compound, space group, case, theory, theoretical E_g [eV]
Cu3RuY4, -, "(110)-cut slab, about 7 Å thick, with Mn for the outermost Cu", r2SCAN, 0.00
Al3FeGa3Zn2, "P-62m, no. 189", -, PBEsol, 0.00
CaH2, "Fm-3m, no. 225", -, HSE06, 1.11
Al4S3SeTe2, "Cm, no. 8", -, B1WC, 3.52
Cd3MgS4, "P-43m, no. 215", -, PBEsol+D3(BJ), 1.77
AuBaO2, "C2/m, no. 12", -, LDA, 0.00
Ca6Mg2O, "Fm-3m, no. 225", "(111) face, 11.7 Å film", HISS, 0.00
GeSi2Ti6, "P-62m, no. 189", "(10-10) face, 11.9 Å film", HSE06, 0.00